DFT results

Q: What does r2SCAN+rVV10 give for an unsupported (111) nanosheet comprising 3 cationic layers of orthorhombic Pca21-Hf<sub>0.5</sub>Zr<sub>0.5</sub>O<sub>2</sub> (P<sub>s</sub> along c, interleaved Hf and Zr atomic layers, double-sided H<sub>2</sub>O adsorption, 4 per side per 45 Å² cell) (remark: not checked against measurements)?
A: The mean bond length in cation layer 1 (counted from the polarization's positive face) is 2.126 Å, the mean bond length in cation layer 2 (counted from the polarization's positive face) is 2.130 Å and the mean bond length in cation layer 3 (counted from the polarization's positive face) is 2.136 Å.

Q: What does r2SCAN+rVV10 give for a free-standing (111) film of 5 cation layers cut from cubic (Fm-3m) ZrO2 (bare, held to its symmetry) (remark: not checked against measurements; keeps its phase only while its symmetry is held)?
A: The mean bond length in cation layer 1 (counted from the surface, mean of both faces) is 2.198 Å, the mean bond length in cation layer 2 (counted from the surface, mean of both faces) is 2.194 Å and the mean bond length in cation layer 3 (counted from the surface, mean of both faces) is 2.201 Å.

Task: estimate the r2SCAN+rVV10 result for an unsupported (111) nanosheet comprising 5 cationic layers of orthorhombic Pca21-HfO<sub>2</sub> (polar axis: c, surface substitution: O by NH, 4 per face, cell area: 45 Å²) (remark: not checked against measurements).
Answer: mean bond length in cation layer 1 (counted from the polarization's positive face) 2.149 Å, mean bond length in cation layer 2 (counted from the polarization's positive face) 2.123 Å, mean bond length in cation layer 3 (counted from the polarization's positive face) 2.122 Å, mean bond length in cation layer 4 (counted from the polarization's positive face) 2.136 Å and mean bond length in cation layer 5 (counted from the polarization's positive face) 2.137 Å